According to DFT (r2SCAN), monoclinic Y3Ag2Si4 (C2/m) has a nearest-neighbour Si–Si distance of 2.35 Å, a minimum silver–silicon bond distance d_min of 2.44 Å and a minimum yttrium–silicon bond distance d_min of 3.00 Å.

At the r2SCAN+U level, monoclinic Mn5O8 (C2/m) shows an electron occupation of the 3d subshell per manganese atom of 4.9, a manganese 3d band centre (filled states only, valence band top at zero) of -3.91 eV, an electron occupation of the 2p subshell per oxygen atom of 5.0 and an oxygen 2p band centre (filled states only, valence band top at zero) of -3.82 eV.